LAK on r2SCAN geometries gives an O atom (bonded to 2 In and 1 Zn; 2.98 Å from the defect) at an O vacancy holding one H (charge -1; as H on metal; the missing O was bonded to 1 In and 3 Zn; nearest metals In at 1.6 Å, In at 1.8 Å, Zn at 2.0 Å, Zn at 3.6 Å and In at 3.9 Å) in a-InGaZnO<sub>4</sub> obtained at a quenching rate of 270 K ps⁻¹ (remark: such values missed their lab check; a learned potential made the glass; metals trap two of the electrons, and in HSE06 such forms are almost never as stable as charge +1; includes a lasting rearrangement of the glass) a C_Q(¹⁷O) of 3.49 MHz.